[DFT-r2SCAN] AlGa (#12), +2% biaxial strain parallel to (001): mean Fermi velocity ⟨v_F⟩ = 13.60 10⁵ m/s, E_strained − E_unstrained = 5.527 meV atom⁻¹, average of the two in-plane principal stresses (tension taken as positive) = 2.352 GPa
[DFT-PBE] CrN2W (#156), in the WMoN2 lattice (remark: doubtful): mean Fermi velocity ⟨v_F⟩ = 3.110 10⁵ m/s
[DFT (LDA)] NiHgZn2 (P4/mmm) (remark: doubtful): mean Fermi velocity ⟨v_F⟩ = 7.040 10⁵ m/s
[r²SCAN+D3(BJ)] BInSb2 (#160), at p = 2 GPa: mean Fermi velocity ⟨v_F⟩ = 8.005 10⁵ m/s
[DFT-PBE] Co2FeMn (#10), uniaxial strain ε = +1% along [100]: mean Fermi velocity ⟨v_F⟩ = 2.722 10⁵ m/s, spin polarization around the Fermi energy = -6.60 %, maximum local spin moment = 2.658 μ_B, E_strained − E_unstrained = 0.851 meV atom⁻¹, σ (uniaxial, tension positive) = 2.453 GPa
[LAK] AgAl (R-3m), started as CuPt type (remark: doubtful): mean Fermi velocity ⟨v_F⟩ = 9.736 10⁵ m/s
[WC] CsCl-type AgLi (remark: doubtful): mean Fermi velocity ⟨v_F⟩ = 8.776 10⁵ m/s
[revPBE] AuTe2Tl (#119), -1.5% biaxial strain parallel to (001): mean Fermi velocity ⟨v_F⟩ = 6.607 10⁵ m/s
[DFT-r2SCAN] PtCu (Cmmm): mean Fermi velocity ⟨v_F⟩ = 7.971 10⁵ m/s
[DFT-PBEsol] CdSnZn2 (#216): mean Fermi velocity ⟨v_F⟩ = 10.76 10⁵ m/s
[DFT-PBE] BrCoNiP (#156): mean Fermi velocity ⟨v_F⟩ = 3.043 10⁵ m/s, maximum local spin moment = 1.853 μ_B
[PBE+D3(BJ)] Se (Pbam) (remark: doubtful): mean Fermi velocity ⟨v_F⟩ = 11.53 10⁵ m/s
[optB88-vdW] Pb2Al (I4/mmm) (remark: doubtful): mean Fermi velocity ⟨v_F⟩ = 9.267 10⁵ m/s
[DFT-PBE] LiO (#131) (remark: doubtful): mean Fermi velocity ⟨v_F⟩ = 2.883 10⁵ m/s
[DFT-PBE] In3Mg (#123), initial symmetry P4/mmm (remark: doubtful): mean Fermi velocity ⟨v_F⟩ = 9.136 10⁵ m/s
[DFT-PBE] B2 TiCu (Pm-3m), started as CsCl type: mean Fermi velocity ⟨v_F⟩ = 3.031 10⁵ m/s, maximum local spin moment = 0.631 μ_B, energy per atom referenced to the CuPt-type structure = -161.5 meV atom⁻¹
[DFT-PBEsol] awaruite (FeNi3), +2% biaxial strain parallel to (001) (remark: doubtful): mean Fermi velocity ⟨v_F⟩ = 2.844 10⁵ m/s
[rSCAN] BiSi3 (#229) (remark: doubtful): mean Fermi velocity ⟨v_F⟩ = 9.392 10⁵ m/s
[DFT-PBE] AgCuO (#216): mean Fermi velocity ⟨v_F⟩ = 1.243 10⁵ m/s
[DFT (LDA)] AgPb3 (#221) (remark: doubtful): mean Fermi velocity ⟨v_F⟩ = 5.446 10⁵ m/s
[DFT (LDA)] hcp Pb (remark: doubtful): mean Fermi velocity ⟨v_F⟩ = 10.88 10⁵ m/s
[PBE+D2] hcp Ag (P63/mmc), started as hcp (remark: doubtful): mean Fermi velocity ⟨v_F⟩ = 12.83 10⁵ m/s
[revPBE] Bi2HgSi (#156), at p = 3 GPa (remark: doubtful): mean Fermi velocity ⟨v_F⟩ = 4.767 10⁵ m/s
[PBEsol+SOC] CoNiSnSi (P4mm): mean Fermi velocity ⟨v_F⟩ = 3.459 10⁵ m/s
[DFT-PBE] CGeSn2 (#115), +1% biaxial strain parallel to (001): mean Fermi velocity ⟨v_F⟩ = 3.616 10⁵ m/s, E_strained − E_unstrained = 1.090 meV atom⁻¹, average of the two in-plane principal stresses (tension taken as positive) = 1.027 GPa
[optB88-vdW] L12 Ag3In: mean Fermi velocity ⟨v_F⟩ = 11.82 10⁵ m/s
[vdW-DF-C09] Au3Cd (#221), at p = 3 GPa (remark: doubtful): mean Fermi velocity ⟨v_F⟩ = 11.59 10⁵ m/s
[DFT-PBE] B2 AlCo (#221) (remark: doubtful): mean Fermi velocity ⟨v_F⟩ = 3.175 10⁵ m/s
[DFT-PBE] L12 Pd3Ti, in the FePd3 lattice: mean Fermi velocity ⟨v_F⟩ = 2.527 10⁵ m/s, free-carrier plasma energy averaged over all directions = 2.603 eV, orientation-averaged ρλ product = 31.72 10⁻¹⁶ Ω m²
[DFT-PBE] L1₂-ordered AgPt3 (remark: doubtful): mean Fermi velocity ⟨v_F⟩ = 3.806 10⁵ m/s
[DFT-r2SCAN] N2TiW (#123), in the TiNbN2 lattice (remark: doubtful): mean Fermi velocity ⟨v_F⟩ = 6.230 10⁵ m/s
[DFT-PBEsol] WMoNi2 (Pmm2), +0.8% biaxial strain in the (100) plane (remark: doubtful): mean Fermi velocity ⟨v_F⟩ = 3.250 10⁵ m/s